Calculated properties

* NaCaFeAmO6 (F-43m): r²SCAN+U electron DOS mass mde 4.0 m₀, NC (300 K) 2e+20 cm⁻³, spacing of the two lowest conduction bands in the spin channel of the CBM 0.75 eV, absolute energy difference between the majority- and minority-spin conduction band edges 1.56 eV, effective hole mass 4.0 m₀, mh* (DOS) 8.4 m₀
* Ag2PbSnCl6 (R3): r²SCAN+rVV10 electron DOS mass mde 8.1 m₀, NC (300 K) 5.8e+20 cm⁻³, splitting between the lowest and second-lowest conduction bands 0.08 eV, effective hole mass 2.5 m₀, mh* (DOS) 8.6 m₀, effective density of states for holes at room temperature 6.3e+20 cm⁻³
* Pa2Tl2Se5 (Cmce): r²SCAN+rVV10 electron DOS mass mde 3.4 m₀, NC (300 K) 1.6e+20 cm⁻³, spacing of the two lowest conduction bands in the spin channel of the CBM 0.03 eV, effective hole mass 16 m₀, mh* (DOS) 8.2 m₀, effective density of states for holes at room temperature 5.9e+20 cm⁻³
* Sn2InNaBr8 (P2/m): r²SCAN+rVV10 electron DOS mass mde 2.4 m₀, NC (300 K) 9.2e+19 cm⁻³, splitting between the lowest and second-lowest conduction bands 1.43 eV, effective hole mass 0.78 m₀, mh* (DOS) 1.1 m₀, effective density of states for holes at room temperature 3e+19 cm⁻³
* C10H20Br2GeS4 (P2/c): r²SCAN+rVV10 electron DOS mass mde 1.3 m₀, NC (300 K) 3.9e+19 cm⁻³, splitting between the lowest and second-lowest conduction bands 0.00 eV, effective hole mass 2.0 m₀, mh* (DOS) 2.3 m₀, effective density of states for holes at room temperature 8.8e+19 cm⁻³
* calcium dialuminate (Pmn21): r2SCAN meta-GGA electron DOS mass mde 0.46 m₀, NC (300 K) 7.8e+18 cm⁻³, splitting between the lowest and second-lowest conduction bands 0.94 eV, effective hole mass 5.7 m₀, mh* (DOS) 7.3 m₀, effective density of states for holes at room temperature 5e+20 cm⁻³
* RhSrNaH6 (F-43m): r2SCAN meta-GGA electron DOS mass mde 1.1 m₀, NC (300 K) 3e+19 cm⁻³, splitting between the lowest and second-lowest conduction bands 2.90 eV, effective hole mass 43 m₀, VB1–VB2 splitting 0.00 eV
* Cs3BrCl2 (P-3m1): r²SCAN+rVV10 electron DOS mass mde 0.40 m₀, NC (300 K) 6.4e+18 cm⁻³, splitting between the lowest and second-lowest conduction bands 1.26 eV, effective hole mass 16 m₀, mh* (DOS) 19 m₀, effective density of states for holes at room temperature 2.1e+21 cm⁻³
* In2SiSe3 (P-1): r²SCAN+rVV10 electron DOS mass mde 1.1 m₀, NC (300 K) 3.1e+19 cm⁻³, splitting between the lowest and second-lowest conduction bands 0.20 eV, effective hole mass 0.40 m₀, mh* (DOS) 0.69 m₀, effective density of states for holes at room temperature 1.4e+19 cm⁻³
* TaAmEu2O6 (P21/c): r2SCAN meta-GGA electron DOS mass mde 13 m₀, NC (300 K) 1.2e+21 cm⁻³, spacing of the two lowest conduction bands in the spin channel of the CBM 0.00 eV, absolute energy difference between the majority- and minority-spin conduction band edges 1.20 eV, effective hole mass 33 m₀, mh* (DOS) 12 m₀
* thorium selenite (P21/c): r2SCAN meta-GGA electron DOS mass mde 6.9 m₀, NC (300 K) 4.6e+20 cm⁻³, splitting between the lowest and second-lowest conduction bands 0.00 eV, effective hole mass 3.5 m₀, mh* (DOS) 4.0 m₀, effective density of states for holes at room temperature 2e+20 cm⁻³
* VLiK2O4 (Cmc21): r2SCAN meta-GGA electron DOS mass mde 13 m₀, NC (300 K) 1.2e+21 cm⁻³, splitting between the lowest and second-lowest conduction bands 0.02 eV, effective hole mass 4.0 m₀, mh* (DOS) 4.6 m₀, effective density of states for holes at room temperature 2.5e+20 cm⁻³